Calculated properties

Within LDA on r2SCAN+rVV10 geometries, a substrate-free ZrO<sub>2</sub> film with a thickness of 6 cation layers, cut parallel to the (001) plane of the polar Pca21 crystal (polar axis c, in-plane lattice relaxed, with areas as cut, with 1 × (OH⁻ added on the positive face and H⁺ added on the negative face) per 27 Å² cell) (remark: not checked against measurements; rough, as the bare film leaves this phase) is found to have a formation energy per pair of surface charges from the clean film and H<sub>2</sub>O (negative when energetically favoured) of 0.183 eV.

a free-standing (001) film of 4 cation layers cut from polar orthorhombic (Pca21) HfO2 (polar axis c, with 1 × (F⁻ added on the positive face and O replaced by F on the negative face) per 26 Å² cell) was studied in one-shot HSE06 on r2SCAN+rVV10 orbitals and geometries (remark: not checked against measurements; rough, as the bare film leaves this phase), where its ΔE<sub>rxn</sub> per surface charge pair for bare slab + HF → modified slab + H<sub>2</sub>O equals -1.226 eV.

a substrate-free Hf<sub>0.5</sub>Zr<sub>0.5</sub>O<sub>2</sub> film with a thickness of 8 cation layers, cut parallel to the (011) plane of the polar Pca21 crystal (polar axis c, Hf and Zr in alternate planes, at +1.5% biaxial strain, with 1 × (OH⁻ added on the positive face and H⁺ added on the negative face) per 39 Å² cell) was studied in LDA on r2SCAN+rVV10 geometries (remark: not checked against measurements; rough, as the bare film leaves this phase), where its formation energy per pair of surface charges from the clean film and H<sub>2</sub>O (negative when energetically favoured) equals -1.206 eV.